Calculated properties

[DD-r2SCAN] wurtzite GaN, defect pair of Mn replacing Ga and a N monovacancy (Mn_{Ga}–V_{N}), M_tot = 4 μ_B at q = +1, M_tot = 5 μ_B at q = 0, metastable state at q = +1 (remark: such barriers missed their lab check, and real ones can be far lower): classical barrier for electron capture at charge state +1 (configuration-coordinate diagram) = 1.11 eV, Marcus barrier height for electron trapping at the defect with charge +1 = 1.51 eV, non-radiative hole-capture barrier by Marcus theory, starting from charge state 0 = 0.04 eV
[r2SCAN meta-GGA] β-Ga2O3, defect pair of Be replacing Ga and an O monovacancy (Be_{Ga}–V_{O}), Ga site with 6 O neighbours at a mean 2.00 Å and O site with 3 Ga neighbours at a mean 1.87 Å, magnetic moment 1 μ_B at q = 0 and 0 μ_B at q = -1, metastable configuration at q = 0 (remark: one charge is never the lowest (negative U); such barriers missed their lab check, and real ones can be far lower): classical barrier for electron capture at charge state 0 (configuration-coordinate diagram) = 0.01 eV, Marcus barrier height for electron trapping at the defect with charge 0 = 0.02 eV
[DD-r2SCAN] quartz (SiO2) (#154), defect pair of a Si monovacancy and the H interstitial (V_{Si}–H_{i}), M_tot = 1 μ_B at q = -2, M_tot = 0 μ_B at q = -3, metastable state at q = -2 (remark: one charge is never the lowest (negative U); an unsure charge correction; such barriers missed their lab check, and real ones can be far lower): classical barrier for electron capture at charge state -2 (configuration-coordinate diagram) = 1.57 eV, Marcus barrier height for electron trapping at the defect with charge -2 = 1.51 eV
[HSE06 hybrid DFT] Si2N2O (Cmc21), B on Si's site, net spin 1 μB at charge 0 and 0 μB at charge -1 (remark: from an extrapolated curve; such barriers missed their lab check, and real ones can be far lower): classical hole capture barrier at charge -1 from the configuration coordinate diagram = 0.08 eV
[HSE06 hybrid DFT] corundum (Al2O3), Mo interstitial (Mo_{i}), N↑ − N↓ equivalent to 1 μB at q = +1 and 0 μB at q = 0 (remark: such barriers missed their lab check, and real ones can be far lower): classical barrier for electron capture at charge state +1 (configuration-coordinate diagram) = 0.24 eV, Marcus barrier height for electron trapping at the defect with charge +1 = 0.23 eV
[DD-r2SCAN] ordered Hf0.5Zr0.5O2 (#7), defect pair of an O monovacancy and the H interstitial (V_{O}–H_{i}), 2Hf+1Zr-coordinated O site (mean 2.11 Å), net spin polarization 0 μB in the +3 charge state and 1 μB in the +2 charge state (remark: one charge is never the lowest (negative U); the pair isn't bound at some charges; the host also self-traps holes; such barriers missed their lab check, and real ones can be far lower): classical hole capture barrier at charge +2 from the configuration coordinate diagram = 2.05 eV, non-radiative hole-capture barrier by Marcus theory, starting from charge state +2 = 1.65 eV
[HISS] bixbyite In2O3 (Ia-3), Zn on In's site, on the In site with 6 O neighbours at a mean 2.19 Å, net spin 1 μB at charge 0 and 0 μB at charge -1, in a metastable form at charge 0 (remark: the same atoms are lower as another defect; the carrier changes its orbital on the way; such barriers missed their lab check, and real ones can be far lower): classical barrier for electron capture at charge state 0 (configuration-coordinate diagram) = 0.10 eV, Marcus barrier height for electron trapping at the defect with charge 0 = 0.24 eV
[HSE06 hybrid DFT] 2H-AlN, antisite Al on the N sublattice (Al_{N}), N↑ − N↓ equivalent to 3 μB at q = +1 and 2 μB at q = 0 (remark: the carrier changes its orbital on the way; from an extrapolated curve; such barriers missed their lab check, and real ones can be far lower): classical barrier for electron capture at charge state +1 (configuration-coordinate diagram) = 0.62 eV
[HSE06 hybrid DFT] B4 ZnO, P replacing O (P_{O}), N↑ − N↓ equivalent to 1 μB at q = 0 and 0 μB at q = -1 (remark: from an extrapolated curve; such barriers missed their lab check, and real ones can be far lower): classical hole capture barrier at charge -1 from the configuration coordinate diagram = 0.59 eV
[DD-r2SCAN] zinc-blende Si0.5Ge0.5, defect pair of B replacing Si and a Si monovacancy (B_{Si}–V_{Si}), chemically ordered alloy, total spin moment of 2 μ_B in the -1 charge state and 1 μ_B in the -2 charge state (remark: the spin is unsure; the pair isn't bound at some charges; from an extrapolated curve; such barriers missed their lab check, and real ones can be far lower): classical barrier for electron capture at charge state -1 (configuration-coordinate diagram) = 0.09 eV
[HISS] β-Si3N4 (#176), defect pair of O replacing N and a N monovacancy (O_{N}–V_{N}), N sites with 3 Si ligands, mean bond length 1.73 Å, and 3 Si ligands, mean bond length 1.74 Å, net spin moment 1 μB when the charge is +1 and 0 μB when it is 0 (remark: one charge is never the lowest (negative U); from an extrapolated curve; such barriers missed their lab check, and real ones can be far lower): classical barrier for electron capture at charge state +1 (configuration-coordinate diagram) = 2.30 eV
[r2SCAN meta-GGA] ZnTe (F-43m), Ge on Zn's site, net spin 0 μB at charge +2 and 1 μB at charge +1 (remark: from an extrapolated curve; such barriers missed their lab check, and real ones can be far lower): classical barrier for electron capture at charge state +2 (configuration-coordinate diagram) = 1.46 eV
[r2SCAN meta-GGA] InGaZnO4 (#10), defect pair of Sn replacing Ga and an In monovacancy (Sn_{Ga}–V_{In}), cation-ordered structure, In site coordinated by 6 O, average distance 2.19 Å, total magnetic moment 2 μB for q = 0 and 1 μB for q = -1 (remark: one charge is never the lowest (negative U); the same atoms are lower as another defect; from an extrapolated curve; such barriers missed their lab check, and real ones can be far lower): classical barrier for electron capture at charge state 0 (configuration-coordinate diagram) = 0.78 eV, Marcus barrier height for electron trapping at the defect with charge 0 = 0.94 eV, classical hole capture barrier at charge -1 from the configuration coordinate diagram = 0.01 eV, non-radiative hole-capture barrier by Marcus theory, starting from charge state -1 = 0.02 eV
[r2SCAN meta-GGA] B1 MgO, N replacing O (N_{O}), N↑ − N↓ equivalent to 2 μB at q = +1 and 1 μB at q = 0 (remark: from an extrapolated curve; such barriers missed their lab check, and real ones can be far lower): classical hole capture barrier at charge 0 from the configuration coordinate diagram = 0.06 eV, non-radiative hole-capture barrier by Marcus theory, starting from charge state 0 = 0.07 eV
[HISS] rutile (TiO2), Au replacing Ti (Au_{Ti}), net moment 1 μB in the 0 state and 0 μB in the -1 state, metastable atomic configuration in the 0 and -1 states (remark: one charge is never the lowest (negative U); depends on the cell's size; the host also self-traps holes; a lower state was found; such barriers missed their lab check, and real ones can be far lower): classical hole capture barrier at charge -1 from the configuration coordinate diagram = 0.33 eV, non-radiative hole-capture barrier by Marcus theory, starting from charge state -1 = 0.31 eV
[r2SCAN meta-GGA] m-HfO2, defect pair of Si replacing Hf and Si replacing Hf (Si_{Hf}–Si_{Hf}), M_tot = 0 μ_B at q = -2, M_tot = 1 μ_B at q = -3, metastable state at q = -2 (remark: a lower electronic state was found; one charge is never the lowest (negative U); the pair isn't bound at some charges; one vibration describes it poorly; one charge would lose its carrier to a band; from an extrapolated curve; such barriers missed their lab check, and real ones can be far lower): classical barrier for electron capture at charge state -2 (configuration-coordinate diagram) = 0.72 eV, Marcus barrier height for electron trapping at the defect with charge -2 = 0.44 eV
[HISS] zinc-blende ZnSe (F-43m), Se on Zn's site, net spin 1 μB at charge +1 and 0 μB at charge 0 (remark: from an extrapolated curve; such barriers missed their lab check, and real ones can be far lower): classical barrier for electron capture at charge state +1 (configuration-coordinate diagram) = 0.82 eV, classical hole capture barrier at charge 0 from the configuration coordinate diagram = 0.08 eV
[HISS] hexagonal La2O3, Bi replacing La (Bi_{La}), N↑ − N↓ equivalent to 1 μB at q = -1 and 0 μB at q = -2 (remark: one charge is never the lowest (negative U); the same atoms are lower as another defect; such barriers missed their lab check, and real ones can be far lower): classical barrier for electron capture at charge state -1 (configuration-coordinate diagram) = 0.03 eV, Marcus barrier height for electron trapping at the defect with charge -1 = 0.03 eV
[DD-r2SCAN] diamond cubic Si, defect pair of substitutional Au and the O interstitial (Au_{Si}–O_{i}), N↑ − N↓ equivalent to 1 μB at q = 0 and 0 μB at q = -1 (remark: from an extrapolated curve; such barriers missed their lab check, and real ones can be far lower): classical hole capture barrier at charge -1 from the configuration coordinate diagram = 0.86 eV
[HSE06 hybrid DFT] tetragonal SrTiO3 (I4/mcm), Hg on Ti's site, net spin 1 μB at charge -1 and 0 μB at charge -2 (remark: one charge is never the lowest (negative U); the carrier changes its orbital on the way; depends on the cell's size; may include a distortion of the host itself; from an extrapolated curve; such barriers missed their lab check, and real ones can be far lower): classical hole capture barrier at charge -2 from the configuration coordinate diagram = 0.00 eV
[HSE06 hybrid DFT] 4H-SiC (#186), defect pair of Ti replacing Si and a Si monovacancy (Ti_{Si}–V_{Si}), hk configuration on Si sites, total magnetic moment 2 μ_B for q = -2 and 1 μ_B for q = -3 (remark: from an extrapolated curve; such barriers missed their lab check, and real ones can be far lower): classical barrier for electron capture at charge state -2 (configuration-coordinate diagram) = 0.03 eV
[DD-r2SCAN] c-BN, vanadium replacing B, N↑ − N↓ equivalent to 1 μB at q = +1 and 2 μB at q = 0 (remark: such barriers missed their lab check, and real ones can be far lower): classical hole capture barrier at charge 0 from the configuration coordinate diagram = 1.40 eV, non-radiative hole-capture barrier by Marcus theory, starting from charge state 0 = 1.14 eV
[DD-r2SCAN] diamond-cubic Ge (#227), defect pair of substitutional In and substitutional In (In_{Ge}–In_{Ge}), N↑ − N↓ equivalent to 1 μB at q = -1 and 0 μB at q = -2 (remark: the pair isn't bound at some charges; such barriers missed their lab check, and real ones can be far lower): classical barrier for electron capture at charge state -1 (configuration-coordinate diagram) = 0.00 eV, Marcus barrier height for electron trapping at the defect with charge -1 = 0.00 eV, non-radiative hole-capture barrier by Marcus theory, starting from charge state -2 = 0.34 eV
[DD-r2SCAN] hafnon (HfSiO4), Fe replacing Hf (Fe_{Hf}), M_tot = 7 μ_B at q = +1, M_tot = 6 μ_B at q = 0, metastable state at q = +1 (remark: the spin is unsure; from an extrapolated curve; such barriers missed their lab check, and real ones can be far lower): classical hole capture barrier at charge 0 from the configuration coordinate diagram = 0.01 eV, non-radiative hole-capture barrier by Marcus theory, starting from charge state 0 = 0.02 eV